bare WC(0001), ending in W versus amorphous SiO2 with 4.1 OH per nm², initial uptake of tetrakis(ethylmethylamido)hafnium with no inhibitor, precursor at 10 Pa by transition-state theory on optB88-vdW//r²SCAN+rVV10 (no better than guessing on published processes) (remark: r2SCAN+rVV10 missed its lab check on sticking probabilities; first steps on ideal surfaces, not a film's selectivity; one patch of a glass that a learned potential made; the slab has a lower form; this approach missed its lab check on selectivity; uptake on SiO2 may be too high; uptake on WC(0001) may be too high) => log10 of the uptake rate on WC(0001) over that on SiO2 (150 °C) 0.0, log10 of the uptake rate on WC(0001) over that on SiO2 (250 °C) 0.0, log10 of the uptake rate on WC(0001) over that on SiO2 (350 °C) 0.0